Calculated properties

Al2NP [P3m1] by LDA (remark: without LO-TO splitting) => top zone-centre optical mode 657 cm-1